Calculated properties

orthorhombic ordered Sn0.4Ge0.3Si0.3 in Imm2 was studied in r²SCAN+D3(BJ), where its formation enthalpy equals 0.12 eV/atom.